Simulation summary

At the SevenNet-l3i5 (machine-learned potential) level, MgCu2-type ZrZn₂ shows a formation energy of -0.29 eV/atom. In the lab, it shows a formation enthalpy of -148 kJ/mol, or -0.512 eV/atom (298 K).

At the GGA-PBE level, ZrWS₈ [P422, no. 89] shows a formation energy of -0.51 eV/atom.

At the LDA level, TaTiRu₃Co₃ [P4mm, no. 99] (remark: doubtful: it includes the strain energy of another functional's geometry) shows a formation energy of -0.22 eV/atom.

According to MACE-MPA-0 (machine-learned potential), FeCo₂Ni₃ [P4mm, no. 99] has a formation energy of 0.00 eV/atom.

At the optB88-vdW level, Mo2SeTe3 [P21/m] shows a formation energy of -0.30 eV/atom.

According to GGA-PBEsol, a sheet of VNbO4 (remark: doubtful: it includes the strain energy of another functional's geometry) has a formation energy of -2.23 eV/atom.

At the SevenNet-l3i5 (machine-learned potential) level, anatase TiO₂ [I4₁/amd, no. 141] shows a formation energy of -3.05 eV/atom. In experiments on it, the formation enthalpy is -912.5 kJ/mol, or -3.152 eV/atom (anatase, 298 K).

At the MACE-MPA-0 (machine-learned potential) level, YIn₂AlN₄ [I4/mmm, no. 139] shows a formation energy of -0.51 eV/atom.

According to LDA, W₂Mo₂SSe₇ [Pm, no. 6] has a formation energy of -0.72 eV/atom.

At the MACE-MPA-0 (machine-learned potential) level, AlB₃N₃P [Pmm2, no. 25] (remark: doubtful: it includes the strain energy of another functional's geometry) shows a formation energy of -0.54 eV/atom.

At the MACE-MPA-0 (machine-learned potential) level, Al₃Cu₂ [P3̄m1, no. 164] shows a formation energy of -0.17 eV/atom.

At the GGA-PBEsol level, GeSO3 [P21/m] shows a formation energy of -1.15 eV/atom.

According to MACE-MPA-0 (machine-learned potential), Cd₆S₂Se₃Te [P31m, no. 157] has a formation energy of -0.61 eV/atom.

According to TPSS, NbSi [Cmmm] has a formation energy of -0.37 eV/atom.

According to PET-OMat-S (machine-learned potential), β-Ti3Au [Pm-3n] has a formation energy of -0.37 eV/atom.

According to GGA-PBEsol, a sheet of ZnGeCl6 has a formation energy of -0.95 eV/atom.

At the LAK level, ZnHfP2 [R3m] shows a formation energy of -0.59 eV/atom.

According to PET-MAD-S 1.6 (machine-learned potential), VSiC₂ [P3m1, no. 156] has a formation energy of -0.11 eV/atom.

At the optB88-vdW level, AuBr [P6₃mc, no. 186] (remark: doubtful: it includes the strain energy of another functional's geometry) shows a formation energy of -0.03 eV/atom. In experiments on AuBr (phase not stated), the formation enthalpy is -3.3 kcal/mol, or -0.0716 eV/atom.

According to LDA, TiNbMoSi₆ [P2, no. 3] (remark: doubtful: it includes the strain energy of another functional's geometry) has a formation energy of -0.62 eV/atom.

At the PBE+U level, CaCo₃Pt₄O₁₂ [Im3̄, no. 204] shows a formation energy of -1.27 eV/atom.

At the rev-vdW-DF2 level, CrSe2 [Pa-3] shows a formation energy of -0.38 eV/atom.

At the GGA-PBEsol level, NaCr2S4 [P2/m] shows a formation energy of -0.81 eV/atom.

According to SevenNet-0 (machine-learned potential), CoCu₃Al₅ [P2/m, no. 10] has a formation energy of -0.03 eV/atom.